Calculated properties

Compound; Space group; Functional; Formation enthalpy [eV atom⁻¹]
NiVTe2; Pmna; r²SCAN+rVV10; -0.4
VLi3Cl6; #5; r²SCAN+U; -1.8
Al2InB28; #1; r2SCAN; 0.0
TiMnTe4; #10; r²SCAN+rVV10; -0.6
TiPd6Cu5; Cmmm; r2SCAN; -0.3
Ba2AgMoO6; C2/m; r2SCAN; -2.2
TlAsClF3; #2; r2SCAN; -1.9
SnCu4Sr2As3; #115; r2SCAN; -0.6